formula  system  method  remark  Ga-F distance at the transition state (a bond that the reaction forms) [Å]  transition-state N-H distance, shorter of the two bonds made [Å]  transition-state N-H distance, longer of the two bonds made [Å]  fluorine–hydrogen separation in the transition state for the bond that breaks [Å]  nitrogen–hydrogen separation in the transition state for the bond that breaks [Å]
GaN(10-10), with one F on each top Ga and one H on each top N  etch step *Ga + *NH + HF(g) + NH3(g) → *Ga-F + *NH-H + NH3(g) (HF splitting its H-F bond over Ga and NH, with NH3 as the proton's relay), 0.99 nm² cell  r²SCAN+rVV10  the saddle covers only a later part of the step  1.90  1.02  1.13  2.39  1.60